Task: estimate the r²SCAN+rVV10 result for ZnHgS$_2$ (R3m).
Answer: calculated band gap E$_g$ 0.8 eV

Q: What does r²SCAN+rVV10 give for a (0001) slab of Sb$_2$SiSe$_4$ (R$\bar{3}$m)?
A: The IP is 5.1 eV.

Task: estimate the hybrid DFT (HSE06) result for NbScO$_4$ (C2/c).
Answer: ΔH$_f$ -3.2 eV/atom

Task: estimate the r²SCAN+rVV10 result for MoSn$_3$Hg$_4$Ag$_8$Se$_{16}$ (Cm) (remark: the magnetic order is undecided).
Answer: magnetization M 0.1 μB/atom

Task: estimate the DFT (r2SCAN) result for a (111) slab of IrCr$_2$ (Fd$\bar{3}$m) (no spin).
Answer: specific surface energy 3.7 J m-2

Q: What does the study of adsorption in HSE06 (starting from r²SCAN's structures) give for the (10-1) surface of Zr5TaC6 (C2/m)?
A: The HSE06 adsorption energy of H is -0.48 eV, the HSE06 adsorption energy of OH is -0.049 eV and the ΔE$_{ads}$(H) − ΔE$_{ads}$(OH) (HSE06) is -0.43 eV.

Task: estimate the DFT (r2SCAN) result for AgHgF4 (I4/mcm) (remark: the magnetic order is undecided).
Answer: magnetization M 0.2 μB/atom

Task: estimate the DFT (r2SCAN) result for AlCo$_2$Fe$_2$ (I4/mmm).
Answer: calculated density 7.38 g/cm3, E$_{hull}$ (compound itself excluded from the hull) 30 meV atom⁻¹, E$_{coh}$ per atom 4.77 eV/atom and DOS(E$_F$) 0.34 per eV per atom

Q: What does hybrid DFT (HSE06) give for La7Cu16ZnO32 (P1) (remark: the magnetic order is undecided)?
A: The largest site-resolved magnetic moment is 0.71 μB, the μ$_{0M}$ is 0.12 T and the magnetic energy difference ΔE = E$_{other}$ − E$_{FM}$ (lowest-energy other order) is 0.0 meV per magnetic atom.

Task: estimate the DFT (r2SCAN) result for a (100) slab of Al$_4$InSb$_5$ (I$\bar{4}$).
Answer: specific surface energy 0.7 J m-2

Q: What does hybrid DFT (HSE06) give for SnCd$_2$SiP$_4$ (I$\bar{4}$)?
A: The calculated band gap E$_g$ is 2.0 eV.

Q: What does DFT (r2SCAN) give for the (230) surface of Y11Pd4Cd9 (Cmmm)?
A: The WF is 3.6 eV.

Q: What does r²SCAN+rVV10 give for the (021) surface of EuBr3 (Cmcm)?
A: The specific surface energy is 0.2 J m-2.

Q: What does DD-r²SCANH give for BeLi$_2$Cl$_4$ (Pnma)?
A: The bandgap difference (lowest direct − fundamental, DD-r2SCANH) is 0.00 eV.

Q: What does DD-RSH-CAM with spin-orbit coupling give for CdBiO$_3$ (R3)?
A: The calculated E$_g$^dir − E$_g$ (DD-RSH-CAM) is 0.65 eV.

Q: What does DFT (r2SCAN) give for H$_{i}$ in Ir$_2$LaB$_2$ (Fddd)?
A: The binding energy of a single interstitial H atom is -0.61 eV, the relaxation volume of one H interstitial is 2.7 Å3 and the change in total magnetic moment of the cell on adding one H atom is 0.00 μB.